## polar orthorhombic (Pca21) Hf0.5Zr0.5O2 with Eu on 18.8% of the cation sites and compensating vacancies on 4.69% of the O sites, zero external stress, random alloy modelled by one Hf13Zr13Eu6O61 SQS
r2SCAN+rVV10 results
remark: the polar phase is strongly distorted; a more distorted form of the stress-free polar phase is lower
volume per cation site: 34.90 Å³
mean polar displacement of the anions from their fluorite sites: 0.187 Å

## polar orthorhombic (space group No. 29) ZrO2 with La on 6.25% of cation sites, compensating V_O on 1.56% and uncompensated V_O on 1.56% of O sites, zero external stress, random alloy modelled by one Zr30La2O62 SQS
r2SCAN+rVV10 results
volume per cation site: 34.44 Å³
mean polar displacement of the anions from their fluorite sites: 0.275 Å

## antipolar orthorhombic (Pbca) HfO2 with Al on 6.25% of the cation sites and compensating vacancies on 1.56% of the O sites, clamped to the polar phase's (111) plane at -1% biaxial strain, in its own lowest orientation, one quasi-random Hf30Al2O63 cell
r2SCAN+rVV10 results
volume per cation site: 32.13 Å³
mean in-plane stress (positive if tensile): -3.6 GPa

## magnesium-doped HfO2, antipolar orthorhombic phase (Pbca), 3.12% of cation sites doped, 1.56% of oxygen sites vacant as compensation, εxx = εyy = +1% referred to the polar phase's (111) plane, this phase's own lowest-energy orientation, one SQS realization, Hf31MgO63
r2SCAN+rVV10 results
volume per cation site: 33.42 Å³
mean in-plane stress (positive if tensile): 5.3 GPa

## oxygen-deficient ZrO2 in the antipolar Pbca phase, with 6.25% of oxygen sites empty and no charge compensation, no external stress, supercell composition Zr32O60
r2SCAN+rVV10 results
volume per cation site: 33.39 Å³

## polar orthorhombic (Pca21) Hf0.5Zr0.5O2 with Gd on 6.25% of the cation sites and compensating vacancies on 1.56% of the O sites, (001) film at -2% biaxial strain, one quasi-random Hf15Zr15Gd2O63 cell, uniform polarization reversal through the tetragonal structure
r2SCAN+rVV10 results
remark: 4f levels left out
volume per cation site (at the transition state): 33.03 Å³
calculated band gap (at the transition state): 4.06 eV

## La-substituted wurtzite Al0.67Sc0.33N (4.17% cation-site substitution), 0 GPa, one Al30Sc16La2N48 quasirandom supercell, spatially uniform +P to −P switching through P6_3/mmc
r2SCAN+rVV10 results
volume per cation site (at the transition state): 22.77 Å³
c/a ratio (at the transition state): 1.270
calculated band gap (at the transition state): 1.68 eV

## polar orthorhombic (Pca21) HfO2 with Lu on 12.5% of the cation sites and compensating vacancies on 3.12% of the O sites, zero external stress, single Hf28Lu4O62 SQS cell, concerted ferroelectric switching by O migration across the cation layers via Pbcm
r2SCAN+rVV10 results
volume per cation site (at the transition state): 33.25 Å³
calculated band gap (at the transition state): 3.75 eV